Calculated properties

Fd3̄m ZnGa₂O₄(100)/Pm3̄m RuAl(100)
functional: r2SCAN+rVV10
remark: this method missed its lab check
film ε∞,zz (z along the surface normal): 3.88

NiBi2 on AlGaAs2(110)
functional: r2SCAN with HSE06 band edges
remark: this method failed its lab check
ΦBn: 0.96 eV
ΦBp: 0.78 eV

Ti(0001)/1L PdS₂
functional: r2SCAN+rVV10 with HSE06 band edges
remark: the sheet didn't stay whole; this method failed a lab check: a barrier's change between two contacts, against spectra
ΦBn: 1.34 eV
ΦBp: 0.897 eV

P4/mmm MnAl(001)/F4̄3m InP(100)
functional: r2SCAN+rVV10
remark: this method failed a lab check: work of separation
separation work: 2.34 J m-2

P6₃/mmc InSe(0001)/Cmcm Ta₃N₅(001)
functional: r2SCAN+rVV10
separation work: 0.45 J m-2
minimum distance across the interface d_min: 2.95 Å
interface dipole Δ: -0.43 eV

I4̄2d ZnCN₂(110)/R3̄m AgScO₂(0001)
functional: r2SCAN+rVV10
separation work: 0.71 J m-2
minimum distance across the interface d_min: 2.16 Å
interface dipole Δ: 0.07 eV

Pnma LaLuO₃(001)/Fm3̄m PbS(110)
functional: r2SCAN+rVV10
separation work: 1.16 J m-2
minimum distance across the interface d_min: 2.29 Å
interface dipole Δ: -0.56 eV

largely disordered MoTl in contact with amorphous ZrO₂, with 2 O/nm² at the interface
functional: r2SCAN
remark: a learned potential made the glass
work function of the separated electrode: 4.588 eV
work of separation W_sep without relaxation: 1.885 J m-2

bilayer with WSSe on top of MoₓW₁₋ₓS₂ (x = 0.25)
functional: r2SCAN+rVV10 with HSE06 band edges
Ec(top layer) - Ec(bottom layer): 0.558 eV

GaN covered by amorphous Hf₀.₇Ta₀.₃O₂.₁₅
functional: r2SCAN with hybrid band edges
remark: a learned potential made the glass; this method failed a lab check: barrier for electrons
Ec(insulator) - Ec(semiconductor): 1.465 eV

β-Ga₂O₃(001) contacted by VPd₃
functional: r2SCAN
γ_int: 1.23 J m-2

P6̄2m Pd₂Si(101̄0)/P4₃2₁2 Y₂Ge₂O₇(100)
functional: r2SCAN+rVV10
remark: this method failed a lab check: work of separation
separation work: 1.35 J m-2